First-principles data

Al2PAs in P3m1, on the lattice of Ga2PAs / HSE06 / calculated smallest valence-to-conduction band gap at the same k-point 2.686 eV
Cu2ZnBr4 in P-42m, tetragonal, at p = 1.5 GPa / AM05 / calculated smallest valence-to-conduction band gap at the same k-point 1.519 eV
Rb2CaCd2O4 in C2/m / DSH / calculated smallest valence-to-conduction band gap at the same k-point 3.974 eV
MgSiO3 in C2/m / DD-RSH-CAM / calculated smallest valence-to-conduction band gap at the same k-point 9.207 eV; vs measured: MgSiO3 (enstatite, Pbca): band gap 8.8 eV (300 K, normal-incidence specular reflectance)
Pb2AlTaO6 in Fm-3m, -3% biaxial strain in the (001) plane / LDA / calculated smallest valence-to-conduction band gap at the same k-point 2.260 eV
ZnAl2Se4 in P-42m, tetragonal, [110] axis strained by +1.5%, remaining dimensions unchanged / PBEsol+U / calculated smallest valence-to-conduction band gap at the same k-point 1.968 eV; vs measured: unstrained ZnAl2Se4 (I-4): band gap 3.5 eV (single crystal, 298 K)
PbHfSe3 in P-1, triclinic / PBEsol (remark: doubtful: the gap is so narrow that the bands may be crossed or inverted) / calculated smallest valence-to-conduction band gap at the same k-point 0.285 eV
Sr2ZnO2Br2 in C2/m, monoclinic, in the Sr2ZnO2I2 lattice / DD-r2SCANH / calculated smallest valence-to-conduction band gap at the same k-point 6.228 eV
MgCd2SeTe2 in P3m1, trigonal / GW (G0W0@LDA) / calculated smallest valence-to-conduction band gap at the same k-point 1.520 eV
Ag2HgSiSe3Te in Cm, monoclinic, (001) in-plane biaxial strain of +0.75% / HSE06 / calculated smallest valence-to-conduction band gap at the same k-point 0.840 eV / strain-induced change in total energy 0.452 meV atom⁻¹ / avg. in-plane stress (+ = tension) 0.358 GPa
ordered Rb0.5K0.5Sr0.75Ca0.25P in Fmm2, orthorhombic / r2SCAN+D3(BJ) / calculated smallest valence-to-conduction band gap at the same k-point 1.725 eV
GeSi5 in I-4m2, at 1 GPa / HSE06 / calculated smallest valence-to-conduction band gap at the same k-point 1.179 eV